orthorhombic zirconium(IV) oxide (ZrO2) (space group #29), Cr_{i} defect by DD-RSH-CAM (remark: this charge state isn't settled) => minimum Cr–O interatomic distance in charge state -1 1.95 Å, minimum Cr–O interatomic distance in charge state -2 1.98 Å
zircon-type ZrSiO4, Cr_{Zr} defect by r²SCAN => minimum Cr–O interatomic distance in charge state -2 2.12 Å, displacement of Cr from the lattice site in charge state -2 0.02 Å